[r²SCAN] K₃Ge₂Nb₃O₁₃ (space group P6̄2m): 3p orbital population per K atom (occupied states) = 6.0, normalized first moment of the occupied K 3p projected density of states about the VBM = -11.59 eV, 4s orbital population per Ge atom (occupied states) = 0.5, normalized first moment of the occupied Ge 4s projected density of states about the VBM = -7.61 eV, 4p orbital population per Ge atom (occupied states) = 1.0, normalized first moment of the occupied Ge 4p projected density of states about the VBM = -4.31 eV
[r²SCAN] La2Ni3Ga (space group P63/mmc): 4s orbital population per Ga atom (occupied states) = 1.3, centroid of the occupied Ga 4s PDOS (EF = 0) = -6.47 eV, 4p orbital population per Ga atom (occupied states) = 2.3, centroid of the occupied Ga 4p PDOS (EF = 0) = -2.07 eV
[r²SCAN+rVV10] KNaHfCl₆ (space group P3̄1c): 3p orbital population per K atom (occupied states) = 6.0, normalized first moment of the occupied K 3p projected density of states about the VBM = -10.88 eV, 5d orbital population per Hf atom (occupied states) = 2.4, 3p orbital population per Cl atom (occupied states) = 5.5, normalized first moment of the occupied Cl 3p projected density of states about the VBM = -1.12 eV
[r²SCAN+rVV10] C₂H₅N₉Te (space group P2₁/c): 5s orbital population per Te atom (occupied states) = 1.7, normalized first moment of the occupied Te 5s projected density of states about the VBM = -10.45 eV, 5p orbital population per Te atom (occupied states) = 2.5, normalized first moment of the occupied Te 5p projected density of states about the VBM = -4.75 eV